Calculated properties

Calculations on Al2InNAs2 (space group P3m1) (-1.5% biaxial strain in the (0001) plane, other dimensions held) with DFT (PBEsol) yield a total energy per atom referenced to zero strain of 5.853 meV atom⁻¹ and a mean biaxial stress (tension positive) of -3.144 GPa.

With PET-OMat-S (machine-learned potential), we obtain for HfGeO4 (space group P2_12_12) (remark: without LO-TO splitting) a highest Γ-point phonon frequency of 750 cm^-1.

Calculations on Be4CdS4Se (space group I-4m2) with DFT (PBEsol) yield a Debye characteristic temperature from elastic data of 467.8 K.

With DFT (r2SCAN), we obtain for CuPdCaP2 (space group I-4m2) a ρλ figure of merit for c-axis transport of 17.67 10⁻¹⁶ Ω m².

With DFT (PBEsol), we obtain for HfSc2SrO6 (space group R-3) an εs of 15.4.

Calculations on BaAs2 (space group P2_1/m) (on the lattice of CaAs2) with MACE-MPA-0 (machine-learned potential) (remark: without LO-TO splitting) yield a highest Γ-point phonon frequency of 235 cm^-1.

With PET-MAD-S 1.6 (machine-learned potential), we obtain for AlYH6 (space group R-3m) (remark: without LO-TO splitting) a highest Γ-point phonon frequency of 1752 cm^-1.

With hybrid DFT (HSE06), we obtain for GeSi4C (space group Cm) a cell volume per atom of 17.1 Å³/atom.

With hybrid DFT (HSE06), we obtain for AlGa3N2P2 (space group P3m1) (remark: doubtful: differences from other cells or methods may come from unequal k-meshes, smearings or other settings) a lowest zone-center optical phonon frequency (negative if imaginary) of 68.96 cm^-1.

With DFT (r2SCAN), we obtain for cristobalite-type AlPO4 (space group I-4) (+2.25% uniaxial strain along [100]) a lowest zone-center optical phonon frequency (negative if imaginary) of 107.2 cm^-1.

Calculations on BiK2OF5 (space group I4mm) with hybrid DFT (HSE06) yield a heat of formation of -2.16 eV atom⁻¹.

With DFT (PBEsol), we obtain for K3Rb3TeS2Se3 (space group R3) (+1.5% uniaxial strain along [1-100], other dimensions held) a lowest zone-center optical phonon frequency (negative if imaginary) of 26.50 cm^-1.